DFT results

Formula	Space group	Case	Functional	Average nearest-neighbor distance ⟨d_NN⟩ [Å]	Slab thickness between the outermost nuclei [Å]	Closest atom–atom distance [Å]
Ti3NbRu4	P4/mmm	(110) surface, 6.5 Å film	r2SCAN meta-GGA	2.612	4.608	2.539
(100) Cu2MnNi surface	I-4m2	5.4 Å film	r2SCAN meta-GGA	2.484	3.820	2.426
(010) Li2O4PbRb2 surface	C2/m	6.9 Å film	r2SCAN meta-GGA	2.111	5.454	1.851
TaRh2	Cmmm	(010) surface, 6.0 Å film	r2SCAN meta-GGA	2.676	3.943	2.635
(11-20) La4STe3 surface	R-3m	6.5 Å film	r2SCAN meta-GGA	3.048	4.814	2.791
(10-11) Al4Cu2Fe surface	R-3m	10.5 Å film	r2SCAN meta-GGA	2.416	9.322	2.375
AgRu	R-3m	(11-20) surface, 5.4 Å film	r2SCAN meta-GGA	2.595	4.352	2.474
(110) Pd8SSi2 surface	C2/m	11.5 Å film	r2SCAN meta-GGA	2.370	10.91	2.281